Computed values

DFT-PBE gives a substitutional Zr impurity at the Hf site (site 2 of 2) in Hf₂TiNbN₄ (space group P2/m, no. 10) (1 out of 8) a lattice constant a of 5.412 Å, a unit-cell edge length b of 3.158 Å, a c-axis lattice parameter of 5.470 Å, a ⟨d⟩ from the doped site to its 6 NNs of 2.240 Å and a per-atom volume change ΔV/V_0 of 0.232 %.

DFT-PBE predicts that a substitutional Al impurity at the Si site in HfSiO₄ (hafnium orthosilicate) (space group I-4m2, no. 119) (ε_biaxial = +1%, strain plane (001) in the ordered-cell basis, doping level 1/4) has a lattice constant a of 5.888 Å, a c-axis lattice parameter of 8.433 Å, a ⟨d⟩ from the doped site to its 4 NNs of 1.763 Å and a per-atom volume change ΔV/V_0 of 2.335 %.

DFT-PBE predicts that Cd₂SSe (space group R-3m, no. 166) has a lattice constant a of 3.963 Å, a c-axis lattice parameter of 19.45 Å, a calculated density of 6.323 g/cm^3, a mean nearest-neighbour (NN) spacing of 2.787 Å and a minimum nearest-neighbour distance of 2.769 Å.

DFT-PBE predicts that a substitutional Br impurity at the S site (site 5 of 5) in Cd₃Be₂S₅ (space group Cm, no. 8) (1 out of 15) has a lattice constant a of 6.683 Å, a unit-cell edge length b of 3.859 Å, a c-axis lattice parameter of 16.89 Å, a ⟨d⟩ from the doped site to its 4 NNs of 2.829 Å and a per-atom volume change ΔV/V_0 of 2.087 %.